Calculated properties

With HSE, we obtain for the (010) surface plane of Y7Pt2Se2 (Imm2) (7.5-Å-thick slab) a computed band-gap energy of 0.00 eV. Calculations on the (100) surface plane of BaMgPF (P4/nmm) (8.6-Å-thick slab) with HSE yield a computed band-gap energy of 2.01 eV.